First-principles data

1. reaction Ni(dmap)2* + H* → Ni(dmap)* + Hdmap* on Al/Ni-terminated NiAl(110), Hdmap: 1-dimethylamino-2-propanol, dmap: 1-dimethylamino-2-propoxide: harmonic transition-state theory on RPBE//rev-vdW-DF2 (remark: a lower path, on which other bonds change too, may exist; only an estimate, as no saddle converged) log10 k_fwd (s⁻¹ per site, unit coverages) at 200 °C 8.9, log10 k_fwd (s⁻¹ per site, unit coverages) at 300 °C 9.8, log10 k_fwd (s⁻¹ per site, unit coverages) at 400 °C 10.4, log10(k_rev/s⁻¹) at 300 °C, per site at unit coverages 1.5
2. the reaction CH3CO* + O* → CH2CO* + OH* on Ni(111): harmonic transition-state theory on rev-vdW-DF2 (remark: this method missed its lab check on barriers; the barrier may be too low, as DFT didn't follow the whole path) log10 k_fwd (s⁻¹ per site, unit coverages) at 200 °C 1.3, log10 k_fwd (s⁻¹ per site, unit coverages) at 300 °C 3.2, log10 k_fwd (s⁻¹ per site, unit coverages) at 400 °C 4.6, log10(k_rev/s⁻¹) at 300 °C, per site at unit coverages 6.8
3. CH3CHCHCH2(ads) → CH2CHCHCH2(ads) + H(ads) on the Ir(211) surface: harmonic transition-state theory on RPBE//rev-vdW-DF2 200 °C forward rate constant, log10(k/s⁻¹) 8.7, 300 °C forward rate constant, log10(k/s⁻¹) 9.4, 400 °C forward rate constant, log10(k/s⁻¹) 9.9, log10(k_rev/s⁻¹) at 300 °C, per site at unit coverages 4.7
4. ring-opening step cyclo[CCCHCHCHCH]* -> CCHCHCHCHC* on the Ru(10-15) surface: harmonic transition-state theory on optB88-vdW//rev-vdW-DF2 (remark: the same calculation in rev-vdW-DF2 missed its lab check on barriers) 200 °C forward rate constant, log10(k/s⁻¹) 7.2, 300 °C forward rate constant, log10(k/s⁻¹) 8.3, 400 °C forward rate constant, log10(k/s⁻¹) 9.1, base-10 logarithm of the reverse reaction rate constant in s⁻¹ at 300 °C 2.2